Computed values

Task: estimate the PBEsol on rescaled r2SCAN geometries result for F at a vacancy trap on the N sublattice of TiTaN₂ (I4₁/amd) (F next to 3 Ta and 3 Ti and 12 N) (remark: not checked against measurements; the real crystal is probably full of vacancies, unlike this ideal one).
Answer: binding energy of interstitial F to the vacancy (positive if they attract, without zero-point energy) 4.54 eV and binding energy of interstitial F to the vacancy (positive if they attract, with zero-point energy from r2SCAN) 4.58 eV

Q: What does r2SCAN+rVV10 on rescaled r2SCAN geometries give for F at a vacancy trap on the Si sublattice of ZrSi₂ (Cmcm) (the lowest of the inequivalent Si sites, F next to 2 Zr and 3 Si) (remark: not checked against measurements)?
A: The binding energy of interstitial F to the vacancy (positive if they attract, without zero-point energy) is 1.96 eV and the binding energy of interstitial F to the vacancy (positive if they attract, with zero-point energy from r2SCAN) is 1.98 eV.

Q: What does PBEsol on rescaled r2SCAN geometries give for F at a vacancy trap on the V sublattice of V₂N (P3̄1m) (F next to 3 V and 1 N) (remark: not checked against measurements)?
A: The binding energy of interstitial F to the vacancy (positive if they attract, without zero-point energy) is 2.15 eV and the binding energy of interstitial F to the vacancy (positive if they attract, with zero-point energy from r2SCAN) is 2.15 eV.

Q: What does PBEsol on rescaled r2SCAN geometries give for F at a vacancy trap on the Co sublattice of CoSi₂ (Fm3̄m) (F next to 2 Si) (remark: not checked against measurements)?
A: The binding energy of interstitial F to the vacancy (positive if they attract, without zero-point energy) is 1.17 eV and the binding energy of interstitial F to the vacancy (positive if they attract, with zero-point energy from r2SCAN) is 1.16 eV.

Task: estimate the RPBE on rescaled r2SCAN geometries result for F at a vacancy trap on the Nb sublattice of Nb₂N (P3̄1m) (F next to 3 Nb and 3 N) (remark: not checked against measurements).
Answer: binding energy of interstitial F to the vacancy (positive if they attract, without zero-point energy) 2.45 eV and binding energy of interstitial F to the vacancy (positive if they attract, with zero-point energy from r2SCAN) 2.47 eV